Calculated properties

We ran DFT (r2SCAN) on a (10-11) slab of FeGa in R-3m and found that its surface energy γ is 1.5 J/m2.
When a (1 0 0) slab of FeNb2O3 in P4/mmm is calculated with DFT-PBEsol, the surface energy γ is 1.4 J/m2.
When the (111) surface of CaAlBO4 in Pnma is calculated with DFT (r2SCAN) (remark: perhaps lowered by a distortion), the surface energy γ is 1.3 J/m2.
When the (10-12) surface of Mo5Ga in P-3m1 is calculated with DFT (r2SCAN), the surface energy γ is 2.7 J/m2.
We ran r2SCAN+rVV10 on a (0 2 1) slab of I7Nb3 in Cmce and found that its surface energy γ is 0.2 J/m2.
We ran DFT (r2SCAN) on a (01-11) slab of Ga2GeNi2 in P-3m1 (no spin) and found that its surface energy γ is 1.0 J/m2.
When a (1 0 0) slab of AlAs16Mg8Si7 in P-4 is calculated with DFT (r2SCAN), the surface energy γ is 0.7 J/m2.
When a (0001) slab of Al7C7NaY2 in P-6m2 is calculated with DFT (r2SCAN) (remark: may be polar), the surface energy γ is 1.0 J/m2.
We ran DFT (r2SCAN) on a (1 0 1) slab of HfO4Sn in Pmma and found that its surface energy γ is 1.4 J/m2.
When the (100) surface of TiTaAl2 in Pmmn is calculated with DFT (r2SCAN), the surface energy γ is 1.9 J/m2.
We ran DFT (r2SCAN) on the (11-2) surface of Mo2N3 in Cm and found that its surface energy γ is 2.0 J/m2.
When a (0 1 2) slab of BaO4SiSr in P2_12_12_1 is calculated with DFT (r2SCAN), the surface energy γ is 0.9 J/m2.
We ran DFT (r2SCAN) on a (0 0 1) slab of Hg2InKS4 in I222 and found that its surface energy γ is 0.2 J/m2.
We ran DFT (r2SCAN) on a (10-10) slab of GeO15Sn12Sr4 in P3 and found that its surface energy γ is 0.2 J/m2.
When a (01-12) slab of molybdenum tetraboride in P-3m1 is calculated with r2SCAN+rVV10, the surface energy γ is 3.2 J/m2.
When a (1 0 -2) slab of ordered Hg0.5Zn0.5Se0.75S0.25 in C2 is calculated with r2SCAN+rVV10, the surface energy γ is 0.4 J/m2.